Calculated properties

crystal, case, functional, remark, harmonic wavenumber of the band's lowest mode [cm-1], harmonic wavenumber of the band's highest mode [cm-1], harmonic wavenumber (as seen by a field normal to the surface) [cm-1], harmonic wavenumber (as seen by a field parallel to the surface) [cm-1]
(OH + H)/Si(100)-(2×1) with one pair on every dimer and all pairs oriented alike along the row, "band of the umbrella of CH3 bonded to C (mixed with the wag of CH2 bonded to C and N; 3 modes per cell) at the reacting site after the step O-H* + Hf(NEtMe)4 → O-Hf(NEtMe)3* + HNEtMe, A_cell = 1.2 nm²", r2SCAN+rVV10, the product may have lower forms, 1379, 1397, 1394, 1381
α-cristobalite SiO2(101) with 4.9 single silanols per nm², "band of the torsion of OH bonded to Si (2 modes per cell) at the reacting site before the step Hf-O-H* + ZrCl4 → Hf-O-ZrCl3* + HCl (earlier: HfCl4 binds at O-H and loses Cl as HCl, then H2O replaces the grafted group's Cl with OH, releasing HCl (three times)), 1.6 nm² cell", r2SCAN+rVV10, such values missed their lab check in r2SCAN+rVV10, 814, 839, 816, 829
β-Si3N4(0001) with 6.0 NH2/nm² and 6.0 NH/nm², "band of the antisymmetric deformation of CH3 bonded to N (4 modes per cell) at the reacting site after the step N-H* + SiMe2(NMe2)2 → N-SiMe2(NMe2)* + HNMe2, A_cell = 1.5 nm²", r2SCAN+rVV10, such values missed their lab check in r2SCAN+rVV10; the product may have lower forms, 1462, 1507, 1503, 1478